Simulation summary

Compound	Space group	System	Functional	Remark	Result	lab value
zinc-blende AlAs	F-43m	-1.6% biaxial strain in the (110) plane	RPBE	-	hole mass (harmonic mean over directions) 0.230 m_e; energy relative to the unstrained cell 5.612 meV/atom; mean in-plane stress, positive in tension -2.325 GPa	-
CsBa2AsCl2	P-6m2	-	DFT (PBE)	doubtful	hole mass (harmonic mean over directions) 1.365 m_e	-
MgZn2O3	Cmc21	-	RPBE	-	hole mass (harmonic mean over directions) 0.823 m_e	-
ZrSiN2O	Cc	-	r2SCAN meta-GGA	doubtful	hole mass (harmonic mean over directions) 2.027 m_e	-
HfGeSi2O8	I-4m2	-	DFT (PBE)	-	hole mass (harmonic mean over directions) 2.053 m_e	-
AlGa2Sc3N6	Cm	under an applied pressure of 12 GPa	DFT (PBE)	-	hole mass (harmonic mean over directions) 0.570 m_e	-
antifluorite Li2Te	-	under an applied pressure of 1 GPa	DFT (PBEsol)	-	hole mass (harmonic mean over directions) 0.439 m_e	-
Ga8Se7S	P3m1	at 0.5 GPa	PBE+D3(BJ)	-	hole mass (harmonic mean over directions) 0.212 m_e	-
SnHf3O8	Amm2	-	SCAN	doubtful	hole mass (harmonic mean over directions) 1.530 m_e	-
Al2AsSb	P-4m2	-	PBEsol+D3(BJ)+SOC	-	hole mass (harmonic mean over directions) 0.182 m_e; shear modulus (Hill average) 33.56 GPa; Young's modulus (Hill average) 86.06 GPa; elastic constant C11 118.1 GPa; elastic constant C12 29.30 GPa	-
In3AlN4	Pm	on the lattice of Ga3AlN4	DFT (PBE)	-	hole mass (harmonic mean over directions) 0.402 m_e	-
ZnTe	P63mc	-	GLLB-SC	-	hole mass (harmonic mean over directions) 0.236 m_e	ZnTe (F-43m): hole mass = 0.6 m_e (300 K)
Ga2ScYO6	P21/c	biaxially strained by -3% in the (001) plane	DFT (PBEsol)	-	hole mass (harmonic mean over directions) 1.202 m_e; energy relative to the unstrained cell 18.45 meV/atom; mean in-plane stress, positive in tension -8.056 GPa	-
Ca2SrTi3O9	Amm2	-4.5% uniaxial strain along [100]	DFT (PBE)	-	hole mass (harmonic mean over directions) 1.302 m_e	-
LiInTe2	P-4m2	-	WC	-	hole mass (harmonic mean over directions) 0.292 m_e	-
Na4PbO3	Cc	-	DFT (PBEsol)	-	hole mass (harmonic mean over directions) 3.199 m_e	-
La2O2Se	P-3m1	biaxially strained by -0.5% in the (10-10) plane	DFT (PBEsol)	-	hole mass (harmonic mean over directions) 0.970 m_e; energy relative to the unstrained cell 0.589 meV/atom; mean in-plane stress, positive in tension -0.850 GPa	-
Sr2HfTiO6	P4/mbm	-	PBEsol+U	doubtful	hole mass (harmonic mean over directions) 0.806 m_e	-
Ti3ZrO8	Immm	biaxially strained by +2% in the (001) plane	revTPSS	-	hole mass (harmonic mean over directions) 2.163 m_e; energy relative to the unstrained cell 14.69 meV/atom; mean in-plane stress, positive in tension 10.91 GPa	-
GaIn3S4	P3m1	lattice parameters set to In3GaSe4 values	PBE+D3(BJ)	-	hole mass (harmonic mean over directions) 0.481 m_e	-
lanarkite-type MoPb2O5	-	ε_[010] = +2%, uniaxial	revPBE	-	hole mass (harmonic mean over directions) 2.411 m_e	-
PbCl2	-	sheet	DFT-LDA	-	hole mass (harmonic mean over directions) 1.862 m_e; mean in-plane Young's modulus of the sheet 15.40 N/m	-
Zn2Ge2AsP3	C2	-	r2SCAN meta-GGA	-	hole mass (harmonic mean over directions) 0.210 m_e	-
BiNa3Se3	P213	under an applied pressure of 0.5 GPa	r2SCAN meta-GGA	-	hole mass (harmonic mean over directions) 1.480 m_e	-
GaIn3Se4	P3m1	-	PBE+D3(BJ)	-	hole mass (harmonic mean over directions) 0.121 m_e	-
GeSi6C7	R3m	ε_[11-20] = +0.5%, uniaxial	DFT (PBE)	-	hole mass (harmonic mean over directions) 0.615 m_e; energy relative to the unstrained cell 0.364 meV/atom; uniaxial stress, positive in tension 2.180 GPa	-
ZnMgO2	C2/m	-	DFT-LDA	doubtful	hole mass (harmonic mean over directions) 0.941 m_e	-
Be4CdSSe4	Imm2	-	DFT (PBEsol)	-	hole mass (harmonic mean over directions) 0.412 m_e	-
SrNa2SiS4	I-42m	-	r2SCAN meta-GGA	-	hole mass (harmonic mean over directions) 1.254 m_e	-
rhombohedral KNbO3	R3m	-	WC	doubtful	hole mass (harmonic mean over directions) 1.442 m_e	-
GeSi5N8	Pm	-4.5% biaxial strain in (001), no Poisson relaxation	GFN1-xTB (tight binding)	-	hole mass (harmonic mean over directions) 2.132 m_e; energy relative to the unstrained cell 68.00 meV/atom; mean in-plane stress, positive in tension -22.63 GPa	-
TiSrO3	P63/mmc	uniaxial ε_[1-100] = +2%, ε⊥ = 0	DFT (PBEsol)	-	hole mass (harmonic mean over directions) 1.673 m_e; energy relative to the unstrained cell 3.350 meV/atom; uniaxial stress, positive in tension 4.719 GPa	-